DFT results

compound, space group, system, functional, remark, formation energy [eV/atom], lab value
TiPtNiZn, I-4m2, -, PBEsol, -, -0.64, -
CsLiLaRuO6, F-43m, -, PBEsol, -, -1.70, -
HfTi4C4P, I4/mmm, -, LDA, doubtful: it includes the strain energy of another functional's geometry, -0.76, -
AsS2, C2, -, LDA, doubtful: it includes the strain energy of another functional's geometry, -0.16, -
Na3InCl6, R-3, -, r2SCAN, -, -1.81, -
TlKIn2O2, Cm, -, PBEsol, -, -0.93, -
Mg4ZnSeTe4, R3m, -, PBEsol, -, -0.79, -
K2MgBr2Cl2, I4/mmm, -, r²SCAN+SOC, -, -2.12, -
PdPt6, R-3m, -, PET-OMat-S (machine-learned potential), -, 0.06, -
HfReSe3Te, P3m1, -, HSE06, doubtful: it includes the strain energy of another functional's geometry, -0.70, -
Al4B3P3As4, R3m, -, MACE-MPA-0 (machine-learned potential), -, -0.06, -
ordered ZrGa0.75Al0.25, Pmm2, -, MS-B86bl, -, -0.64, -
In2CoSn, F-43m, -, HSE06, doubtful: it includes the strain energy of another functional's geometry, 0.69, -
ordered ZnSe0.25S0.25Te0.5, I-4, -, SevenNet-l3i5 (machine-learned potential), -, -0.59, -
Pd2SiS6, C2/m, -, HSE06+D3(BJ), doubtful: it includes the strain energy of another functional's geometry, -0.47, -
TiRuAs, P-62m, -, RPA@r²SCAN, doubtful: it includes the strain energy of another functional's geometry, -0.74, -
LiAg2PSe4, I-4, -, SOGGA, -, -0.25, -
CaS2C2O6F6, R-3, -, PBEsol+D3(BJ), doubtful: it includes the strain energy of another functional's geometry, -1.84, -
Hf2LiNi3Al2, P3m1, -, MACE-MPA-0 (machine-learned potential), -, -0.46, -
Cr3Mo3Ge2, R32, -, PBEsol, -, -0.15, -
kesterite Ag2ZnSiS4, -, -, LDA, doubtful: it includes the strain energy of another functional's geometry, -0.57, -
Ca2HfO4, I4/mmm, -, RPA@r²SCAN, -, -3.38, -
PbSiO3 (lead metasilicate), P2/c, -, r2SCAN, -, -2.37, formation enthalpy -273.83 kcal/mol (alamosite)
RbAg2AuS2, C2/m, C2/m order with 33% unlike pairs, r²SCAN+D4, doubtful: it includes the strain energy of another functional's geometry, -0.50, -
CdHfO3 (cadmium hafnate), R32, R3 order with 12% unlike pairs, MACE-MPA-0 (machine-learned potential), -, -2.55, -
K2Ge2Se5, P2_1/c, -, PBEsol, -, -0.66, -
Ag2AsF8, C2/m, -, OFR2, doubtful: it includes the strain energy of another functional's geometry, -1.60, -
MgPd5AlGa, I4mm, -, MS0, -, -0.79, -
Rb3SiH7, P4/mbm, -, PBEsol, -, -0.21, -
MgCdZn4O6, P3, -, PBEsol, -, -1.61, -
Mo3Co3Pt2, Pmm2, -, AM05, doubtful: it includes the strain energy of another functional's geometry, 0.03, -
TiFePb2O6, Fm-3m, -, r2SCAN, -, -1.92, -